First-principles data

- Hg<sub>3</sub>S<sub>2</sub>Se in P6<sub>3</sub>mc, +3% (0001) biaxial strain: Stillinger-Weber (force field) energy relative to the unstrained cell 14.53 meV/atom, mean in-plane stress, positive in tension 2.910 GPa
- Co in Fm-3m, -3% uniaxial strain along [001], other dimensions held: DFT (LDA) (remark: doubtful) energy relative to the unstrained cell 11.33 meV/atom
- Ni<sub>2</sub>B (dinickel boride) in I4/mcm, +1% uniaxial deformation along [001]: PET-OMAD-S (machine-learned potential) energy relative to the unstrained cell 0.696 meV/atom, uniaxial stress, positive in tension 2.631 GPa
- In<sub>3</sub>AlNAs<sub>3</sub> in P3m1, +2.4% (0001) biaxial strain: TM energy relative to the unstrained cell 9.641 meV/atom, mean in-plane stress, positive in tension 2.780 GPa
- Rh<sub>2</sub>Co in C2/m, under uniaxial strain of +1.5% in the [010] direction, other dimensions fixed: MACE-MPA-0 (machine-learned potential) energy relative to the unstrained cell 3.902 meV/atom, uniaxial stress, positive in tension 6.106 GPa
- HfZrSeO<sub>5</sub> in Pm, -1% uniaxial deformation along [010]: r2SCAN+D3(BJ) energy relative to the unstrained cell 1.268 meV/atom, uniaxial stress, positive in tension -2.960 GPa
- Bi2S3 in Pccn, +2.4% biaxial strain in the (001) plane: DFT (r2SCAN) energy relative to the unstrained cell 3.807 meV/atom, mean in-plane stress, positive in tension 0.847 GPa
- stannite copper cadmium tin sulfide in I-42m, -0.5% uniaxial deformation along [110]: DFT (PBEsol) energy relative to the unstrained cell 0.146 meV/atom, uniaxial stress, positive in tension -0.377 GPa
- MgZn3O4 in Pmc21, +1.5% shear strain between [010] and [001]: PET-MAD-S 1.6 (machine-learned potential) energy relative to the unstrained cell 0.311 meV/atom, shear stress 0.587 GPa
- HfZrPt2AlBi in I-4, +1% uniaxial deformation along [001]: PET-OMAD-S+D3(BJ) (machine-learned potential) energy relative to the unstrained cell 0.969 meV/atom, uniaxial stress, positive in tension 1.527 GPa
- monoclinic barium bismuthate in C2/m, under uniaxial strain of +4.5% in the [001] direction, other dimensions fixed: MACE-MPA-0 (machine-learned potential) energy relative to the unstrained cell 19.46 meV/atom, uniaxial stress, positive in tension 7.865 GPa
- CrAl3 in I4/mmm, +2% uniaxial strain along [001], other dimensions held: DFT (PBEsol) (remark: not the ground state) energy relative to the unstrained cell 3.599 meV/atom, uniaxial stress, positive in tension 4.148 GPa